{"formula": "(101) face of α-cristobalite (SiO2) bearing 4.9 single silanol groups per square nanometer", "case": "reaction O-H* + HfCl4 → O-HfCl3* + HCl, 1.63 nm² cell, gas at 10 Pa", "xc": "transition-state theory on HSE06-D3(BJ)//r2SCAN+rVV10", "remark": "r2SCAN+rVV10 missed its lab check on sticking probabilities; a higher saddle may lie on the way", "Arrhenius activation energy referenced to the adsorbed state at 250 °C [eV]": 0.21, "log10[k(250 °C)/s⁻¹] for the adsorbed precursor state reacting": 10.9, "log10 of the reverse rate constant in s⁻¹ at 250 °C": 12.2, "log10 γ (γ = reaction probability per collision) at 250 °C": 0.0}
{"formula": "amorphous Si3N4 surface with 4.3 NH2 nm⁻² and 4.3 NH nm⁻²", "case": "reaction NH2* + Hthd → thd* + NH3 (Hthd = 2,2,6,6-tetramethyl-3,5-heptanedione (enol)), 2.33 nm² cell, gas at 10 Pa", "xc": "transition-state theory on ωB97M-V//r2SCAN+rVV10", "remark": "r2SCAN+rVV10 missed its lab check on sticking probabilities; a higher saddle may lie on the way; an upper limit; its edge-sharing tetrahedra may be unusually reactive; one patch of a glass that a learned potential made; the slab has a lower form", "Arrhenius activation energy referenced to the adsorbed state at 250 °C [eV]": 1.13, "log10[k(250 °C)/s⁻¹] for the adsorbed precursor state reacting": 0.8, "log10 γ (γ = reaction probability per collision) at 250 °C": -8.9}
{"formula": "clean ruthenium (0001) surface", "case": "reaction MoF6 → MoF5* + F*, 1.01 nm² cell, gas at 10 Pa", "xc": "transition-state theory on rev-vdW-DF2//r2SCAN+rVV10", "remark": "this method missed its lab check on sticking probabilities", "Arrhenius activation energy referenced to the adsorbed state at 250 °C [eV]": 0.04, "log10[k(250 °C)/s⁻¹] for the adsorbed precursor state reacting": 12.3, "log10 of the reverse rate constant in s⁻¹ at 250 °C": 6.6, "log10 γ (γ = reaction probability per collision) at 250 °C": 0.0}
{"formula": "amorphous HfO2 surface with an OH density of 6.7 nm⁻²", "case": "reaction O-H* + HfCpCl3 → O-HfCl3* + CpH (HfCpCl3 = trichloro(cyclopentadienyl)hafnium) at a full inhibitor layer of bis(dimethylamino)dimethylsilane (bound by SiMe2(NMe2)2 + H* → SiC4H12N* + C2H7N; 1.7 per nm²), less one molecule per cell,, 1.19 nm² cell, gas at 10 Pa", "xc": "transition-state theory on optB88-vdW//r2SCAN+rVV10", "remark": "not checked against measurements; a higher saddle may lie on the way; an unconfirmed saddle; one patch of a glass that a learned potential made; other bonds change too; with estimated vibrations", "Arrhenius activation energy referenced to the adsorbed state at 250 °C [eV]": 0.46, "log10[k(250 °C)/s⁻¹] for the adsorbed precursor state reacting": 8.6, "log10 γ (γ = reaction probability per collision) at 250 °C": -0.1}
{"formula": "amorphous Al2O3 with 7.2 OH per nm²", "case": "reaction [C2H5S]* + Mo(CO)6 → [C2H5S]Mo(CO)5* + CO at a full inhibitor layer of ethanethiol (bound by EtSH + OH* → C2H5S* + H2O; 4.5 per nm²), 1.11 nm² cell, gas at 10 Pa", "xc": "transition-state theory on r2SCAN+rVV10", "remark": "not checked against measurements; one patch of a glass that a learned potential made; the slab has a lower form; with estimated vibrations", "Arrhenius activation energy referenced to the adsorbed state at 250 °C [eV]": 1.20, "log10 of the prefactor of the reaction from the adsorbed state in s⁻¹ at 250 °C": 12.8, "log10[k(250 °C)/s⁻¹] for the adsorbed precursor state reacting": 1.3, "log10 of the reverse rate constant in s⁻¹ at 250 °C": 8.2, "log10 γ (γ = reaction probability per collision) at 250 °C": -11.6}
{"formula": "bare W(110)", "case": "reaction [C5H7O2]* + AlMe2(OiPr) → Me* + [C5H7O2]AlMe(OiPr)* (AlMe2(OiPr) = isopropoxodimethylaluminium) at a full inhibitor layer of acetylacetone (enol) (bound by Hacac → C5H7O2* + ½ H2; 2.7 per nm²), 1.48 nm² cell, gas at 10 Pa", "xc": "transition-state theory on rev-vdW-DF2//r2SCAN+rVV10", "remark": "not checked against measurements; from a constrained structure, not a true saddle; with estimated vibrations", "Arrhenius activation energy referenced to the adsorbed state at 250 °C [eV]": 0.90, "log10[k(250 °C)/s⁻¹] for the adsorbed precursor state reacting": 2.0, "log10 of the reverse rate constant in s⁻¹ at 250 °C": 4.6, "lg(rf / s⁻¹) per site, reverse reaction excluded, T = 250 °C": -7.5}
{"formula": "hydroxylated monoclinic ZrO2(-111), with 4.5 bridging OH per nm²", "case": "reaction O-H* + MoO2Cl2 → O-MoO2Cl* + HCl at a full inhibitor layer of bis(dimethylamino)dimethylsilane (bound by SiMe2(NMe2)2 + H* → SiC4H12N* + C2H7N; 2.3 per nm²), 1.33 nm² cell, gas at 10 Pa", "xc": "transition-state theory on rev-vdW-DF2//r2SCAN+rVV10", "remark": "not checked against measurements; an unconfirmed saddle; the reference layer relaxed to a lower form; with estimated vibrations", "Arrhenius activation energy referenced to the adsorbed state at 400 °C [eV]": 1.99, "log10[k(400 °C)/s⁻¹] for the adsorbed precursor state reacting": -3.9, "log10 γ (γ = reaction probability per collision) at 400 °C": -19.3}